Calculated properties

Within GGA-PBEsol, CdHg3Te4 (Pm-3m) (remark: doubtful: it includes the strain energy of another functional's geometry) is found to have an energy of mixing ΔE_mix (reference states: CdTe and HgTe, both in space group Fm-3m) of 1.015 meV/atom.
CdHgTe2 (P4/mmm) was studied in PET-OMat-S (machine-learned potential), where its energy of mixing ΔE_mix (reference states: CdTe and HgTe, both in space group Fm-3m) equals -0.138 meV/atom.